crystal, case, theory, remark, result
amorphous SiO2 with 4.1 OH per nm², "loss peak (mostly the O-H stretch of weakly hydrogen-bonded OH bonded to Si) in the infrared difference spectrum (after less before, reacting groups only, field normal to the surface, 20 cm-1 line width) of the step O-H* + O-MoCl4* → (O)2MoCl3* + HCl (earlier: MoCl5 binds at O-H and loses Cl as HCl), 1.5 nm² cell", r2SCAN+rVV10, "such values missed their lab check in r2SCAN+rVV10; one small patch, and a learned potential made the glass; the product may have lower forms", harmonic wavenumber 3745 cm-1
Au at the Σ5 (001) twist grain boundary in fcc Cu, "most stable site, solute coverage of 1 atom per 0.64 nm²", r2SCAN meta-GGA, -, shortest Au-Cu distance from the solute 2.65 Å; Bader charge of the Au solute -0.53 e; Voronoi volume of the Au solute 13.8 Å³
gas-phase formation of CuH and GeH₃Cl from CuCl and GeH₄ via ligand exchange, -, transition-state theory with Eckart tunneling on ωB97M-V//ωB97X-D3(BJ), not checked against measurements, "log10 of the rate constant in cm³ molecule⁻¹ s⁻¹ (100 °C, high-pressure limit) -16.9; log10 of the rate constant in cm³ molecule⁻¹ s⁻¹ (200 °C, high-pressure limit) -15.5; log10 of the rate constant in cm³ molecule⁻¹ s⁻¹ (300 °C, high-pressure limit) -14.7; log10 of the rate constant in cm³ molecule⁻¹ s⁻¹ (400 °C, high-pressure limit) -14.3"
ZnTe (space group F-43m) doped with 5.6×10²⁰ cm⁻³ Al occupying 3.12% of the Zn sublattice, "ordered neutral dopants, r2SCAN+rVV10 lattice parameters of the pristine host, spin-orbit coupling neglected", r2SCAN meta-GGA, not checked against measurements, energy of the conduction valley at L relative to the band edge (undoped host) 0.355 eV; change on doping in the energy of the conduction valley at L relative to the band edge -0.005 eV
a regular Hf atom (as a self-trapping site) near the interface of HfO2/SiO2 on Si(001), "0.7 Å into the amorphous SiO2 from interface 2, the first interface of SiO2 with HfO2, at a site bonded to 5 O", TASK, one site in one model; shallow levels aren't counted, stable charge across the gap of Si 0.00 e
amorphous In-Zn-O with In:Zn = 2:1, "In atom (neighbours O at 2.05, 2.08 and 2.13 Å; nearest metal Zn at 3.13 Å; 3.08 Å from the defect) with the most spin in its sphere at an O vacancy holding one H (charge 0; as H on metal; the missing O was bonded to 2 In and 2 Zn; nearest metals Zn at 1.8 Å, Zn at 2.1 Å, In at 2.5 Å, In at 2.8 Å and In at 3.1 Å)", HSE06 on r2SCAN geometries, not checked against measurements; a learned potential made the glass; it may ionize in a larger cell; this method's Ga and In couplings were 30 to 70% too small in two measured radicals; the isotropic part lacks core polarization; this form is never the stable one in HSE06, isotropic ¹¹⁵In hyperfine coupling 4295 MHz; principal ¹¹⁵In hyperfine value (smallest in size) 4207 MHz; principal ¹¹⁵In hyperfine value (middle in size) 4209 MHz; principal ¹¹⁵In hyperfine value (largest in size) 4468 MHz
bilayer of GaSe-type Ga2SSe (S-Ga-Ga-Se from the bottom) on GaS with its upper layer shifted 7/12 of the cell's long diagonal from AbbA AccA stacking, "sites lettered from the bottom, anions in capitals, strained to a common lattice, AbbA BaaB is at 1/3", r2SCAN+rVV10, not checked against measurements, energy relative to AbbA BaaB stacking 10.13 meV per unit cell; interlayer spacing between the facing atomic planes 3.241 Å; electrostatic potential step (vacuum above minus below) 214.5 mV
a-InGaZnO₄ with 6.9 surface OH sites per nm², "band of the symmetric N-C stretch of CH3 bonded to N (one mode per cell) at the reacting site before the step O-H* + O-SiMe2(NMe2)* → (O)2SiMe2* + HNMe2 (earlier: SiMe2(NMe2)2 binds at O-H and loses NMe2 as HNMe2), 1.2 nm² supercell", r2SCAN+rVV10, "one small patch, and a learned potential made the glass", mean length of the stretching bonds 1.465 Å; Cartesian force constant between the bond's two atoms (along the bond) 19.0 eV/Å²; share of the named motion in the band 68 %
Mo(100) with one Mo atom 3.0 Å below the surface replaced by H, "side-of-vacancy site for H, vacancy formation energy included", rev-vdW-DF2, -, height of H above the clean surface's top atoms -4.28 Å; displacement of H from the lattice site 1.25 Å; distance from H to the nearest Mo 1.89 Å; Bader charge of H -0.37 e; largest displacement of a host atom 0.12 Å
neutral complex [Sb(H₃SiO₄)(OH)₂] in water, "trigonal pyramidal, singlet, ligand bound by 1 O, protonated at O ×3; ligand, in any protonation state: silicate", ωB97M-V/SMD//B3LYP-D4 with 12 explicit outer waters, -, total intrinsic atomic orbital charge on the outer waters 0.05 e
"GaAs (001) (beta2(2x4) reconstruction, otherwise clean)", "reaction Ga(C2H5)2* → GaC2H5* + H* + C2H4(g) (β-hydride elimination; the group's β H atom goes to a surface As atom that is two bonds from its site) at a threefold atom at the trench's edge and the dimer atom that it bears (Ga-H and As-Ga(C2H5)2), surface cell area 2.55 nm²", r2SCAN+rVV10, not checked against measurements; the initial surface has a lower form, "reaction energy (to the separated products) 2.16 eV; reaction energy (to the adsorbed products, before desorption) 1.67 eV"
oxygen vacancy with an added nitrogen atom near the interface of monoclinic HfO₂(001) deposited on amorphous SiO₂, 1.5 Å from interface 1 in m-HfO₂, HSE06 hybrid DFT, one site in one model; this method missed its lab check, transition level above valence band of monoclinic HfO2 (+2/0) 2.03 eV; transition level above valence band of monoclinic HfO2 (0/-1) 2.20 eV
GaN, "Rh_{Ga}, charge +1, spin 1/2, about C1 symmetry, nucleus: Ga with 4 N at 1.93 to 1.97 Å, 3.19 Å from the atom with the most spin", PBEsol on HSE06 geometries, the isotropic part lacks core polarization, isotropic ⁶⁹Ga hyperfine coupling a -17.6 MHz; axial ⁶⁹Ga hyperfine coupling b (A∥ = a + 2b) -0.91 MHz
monoclinic HfO₂, "nearest-neighbor Sn_{Hf}–Lu_{Hf} pair, charge +1, spin 1, about C1 symmetry, nucleus: Hf with 7 O at 2.01 to 2.34 Å, 3.77 Å from the atom with the most spin", HSE06 hybrid DFT, -, net spin on the atom (in its Voronoi cell) -0.017 electrons; net s spin on the atom (in its PAW sphere) -0.001 electrons; net p spin on the atom (in its PAW sphere) -0.001 electrons; net d spin on the atom (in its PAW sphere) -0.016 electrons
"slab model of the orthorhombic Pbcn Hf₀.₅Zr₀.₅O₂ (111) surface (free-standing, 5 cation layers)", "hkl for a 4.9 × 5.7 × 5.2 Å cell, Hf/Zr planes alternating, 2 × (O → 2 F) per face per 48 Å²", r2SCAN+rVV10, not checked against measurements, surface stress along the cell's 7.18 Å edge (positive if tensile) 0.76 N/m; surface stress perpendicular to the cell's 7.18 Å edge (positive if tensile) 0.74 N/m; magnitude of the shear surface stress along the cell's 7.18 Å edge 0.00 N/m
N-on-O substitutional defect near the amorphous SiO₂/amorphous InGaZnO₄ heterointerface, "at a depth of 0.3 Å in amorphous SiO₂ from interface 1, with 1 In, 1 Si and 1 Zn nearest neighbors", HSE06 hybrid DFT, one site in one model; a metastable level; includes a wider rearrangement of the stack; this method missed its lab check, transition level above valence band of amorphous InGaZnO4 (+1/0) 2.10 eV; transition level below conduction band of amorphous InGaZnO4 (+1/0) 0.52 eV; transition level above valence band of amorphous SiO2 (+1/0) 2.50 eV; transition level below conduction band of amorphous SiO2 (+1/0) 4.97 eV